Calculated properties

Crystal; Space group; Case; Theory; Remark; Result
SbB₅N₆; Amm2; -; PBE+D3(BJ); doubtful; density of states within about 0.4 eV of the Fermi level 0.233 states/eV per atom
Re₂RbO₆; Fd3̄m; -; DFT (LDA); -; "density of states within about 0.4 eV of the Fermi level 0.745 states/eV per atom; largest spin moment on one atom 0.003 μB"
NbTiHfN₃; Cmmm; -; DFT-PBEsol; -; "density of states within about 0.4 eV of the Fermi level 0.440 states/eV per atom; energy relative to the I4mm order 7.488 meV/atom"
Mo₂VTiN₄; P6̄m2; +1.5% shear strain between [11-20] and [0001]; DFT-PBEsol; -; "density of states within about 0.4 eV of the Fermi level 0.377 states/eV per atom; energy relative to the unstrained cell 1.372 meV/atom; shear stress 3.141 GPa"
Na2Co3F8; R-3m; -; DFT-PBEsol; -; "density of states within about 0.4 eV of the Fermi level 0.728 states/eV per atom; spin polarisation near the Fermi level -100 %; largest spin moment on one atom 2.614 μB"
Mo₃WN₂; Cm; -4.5% biaxial strain in the (001) plane, other dimensions held; DFT-PBE; -; "density of states within about 0.4 eV of the Fermi level 0.572 states/eV per atom; energy relative to the unstrained cell 123.5 meV/atom; mean in-plane stress, positive in tension -38.80 GPa"
Mo₂W₃HfN₆; P3̄m1; -; DFT-PBE; -; density of states within about 0.4 eV of the Fermi level 0.389 states/eV per atom
Al₁₀WNb; P312; +2% biaxial strain in the (0001) plane; rVV10; doubtful; density of states within about 0.4 eV of the Fermi level 0.307 states/eV per atom